Q: What does HSE06 give for Ba$_{2}$CaSe$_{3}$ in Fddd?
A: The calculated smallest direct band-gap energy E$_{g}$,dir is 2.74 eV, the calculated energy gap including spin-orbit interaction is 2.60 eV and the calculated min. direct gap (incl. SOC) is 2.60 eV.

Q: What does HSE06 give for Tl2FePu3O12 in C2/m?
A: The calculated smallest direct band-gap energy E$_{g}$,dir is 2.12 eV.

Q: What does HSE06 give for LiBr·2H$_{2}$O in P2$_{1}$/c?
A: The calculated smallest direct band-gap energy E$_{g}$,dir is 5.74 eV and the calculated energy gap including spin-orbit interaction is 5.65 eV.

Task: estimate the HSE06 result for C$_{6}$H$_{24}$B$_{2}$CrN$_{2}$ in C2/c.
Answer: calculated smallest direct band-gap energy E$_{g}$,dir 4.47 eV

Q: What does r2SCAN+rVV10 give for Nd$_{3}$N$_{2}$SeBr in Pnma (remark: 4f levels left out)?
A: The calculated smallest direct band-gap energy E$_{g}$,dir is 1.28 eV.

Task: estimate the HSE06 result for C$_{6}$H$_{13}$Cl$_{2}$NO$_{5}$ in P2$_{1}$.
Answer: calculated smallest direct band-gap energy E$_{g}$,dir 6.24 eV and calculated energy gap including spin-orbit interaction 6.20 eV

Task: estimate the r2SCAN result for caesium hydrogen sulfate in P2$_{1}$/c.
Answer: calculated smallest direct band-gap energy E$_{g}$,dir 6.24 eV

Task: estimate the HSE06 result for K$_{4}$ReO$_{4}$ in C2/m.
Answer: calculated smallest direct band-gap energy E$_{g}$,dir 1.66 eV

Task: estimate the HSE06 result for ordered Ba$_{0.75}$Sr$_{0.25}$ClF in P4mm.
Answer: calculated smallest direct band-gap energy E$_{g}$,dir 6.75 eV and calculated energy gap including spin-orbit interaction 6.70 eV

Task: estimate the HSE06 result for Na$_{2}$SrNp$_{2}$O$_{7}$ in I4/mmm.
Answer: calculated smallest direct band-gap energy E$_{g}$,dir 2.99 eV

Task: estimate the HSE06 result for GaAl3Sb4 in P-43m.
Answer: calculated smallest direct band-gap energy E$_{g}$,dir 1.35 eV, calculated energy gap including spin-orbit interaction 0.90 eV and calculated min. direct gap (incl. SOC) 1.12 eV

Q: What does HSE06 give for RbTl$_{2}$ErBr$_{6}$ in R3 (remark: 4f levels left out)?
A: The calculated smallest direct band-gap energy E$_{g}$,dir is 4.99 eV.

Q: What does HSE06 give for Ba$_{2}$Cu$_{2}$AlF$_{11}$ in P3$_{2}$?
A: The calculated smallest direct band-gap energy E$_{g}$,dir is 5.19 eV.

Task: estimate the HSE06 result for tetraphosphorus hexasulfide in P2$_{1}$/m.
Answer: calculated smallest direct band-gap energy E$_{g}$,dir 3.00 eV and calculated energy gap including spin-orbit interaction 2.86 eV

Q: What does HSE06 give for C$_{22}$H$_{24}$Cd$_{2}$N$_{10}$O$_{12}$S$_{2}$ in P-1?
A: The calculated smallest direct band-gap energy E$_{g}$,dir is 4.53 eV and the calculated energy gap including spin-orbit interaction is 4.53 eV.

Task: estimate the HSE06 result for LiLuCl$_{4}$ in P2/c.
Answer: calculated smallest direct band-gap energy E$_{g}$,dir 6.30 eV and calculated energy gap including spin-orbit interaction 6.14 eV

Q: What does r2SCAN+U give for CuMnIrO$_{6}$ in P-1?
A: The calculated smallest direct band-gap energy E$_{g}$,dir is 0.56 eV and the calculated energy gap including spin-orbit interaction is 0.40 eV.

Task: estimate the HSE06 result for Li4SiO4 in Cmcm.
Answer: calculated smallest direct band-gap energy E$_{g}$,dir 7.35 eV and calculated energy gap including spin-orbit interaction 7.35 eV

Q: What does HSE06 give for ordered K$_{0.5}$Na$_{2.5}$P in Immm?
A: The calculated smallest direct band-gap energy E$_{g}$,dir is 0.50 eV and the calculated energy gap including spin-orbit interaction is 0.50 eV.

Q: What does HSE06 give for NaGaCl4 in P212121?
A: The calculated smallest direct band-gap energy E$_{g}$,dir is 5.89 eV and the calculated energy gap including spin-orbit interaction is 5.87 eV.

Task: estimate the HSE06 result for Rb2LiPBr6 in Fm-3m, cubic.
Answer: calculated smallest direct band-gap energy E$_{g}$,dir 3.11 eV and calculated energy gap including spin-orbit interaction 2.55 eV

Q: What does HSE06 give for C22H42 in P-1?
A: The calculated smallest direct band-gap energy E$_{g}$,dir is 5.87 eV and the calculated energy gap including spin-orbit interaction is 5.75 eV.

Q: What does HSE06 give for CsNiSbCl$_{6}$ in P312?
A: The calculated smallest direct band-gap energy E$_{g}$,dir is 3.45 eV and the calculated energy gap including spin-orbit interaction is 3.43 eV.

Q: What does HSE06 give for Cs$_{3}$KSb$_{2}$O$_{5}$ in Cm?
A: The calculated smallest direct band-gap energy E$_{g}$,dir is 3.50 eV, the calculated energy gap including spin-orbit interaction is 3.49 eV and the calculated min. direct gap (incl. SOC) is 3.49 eV.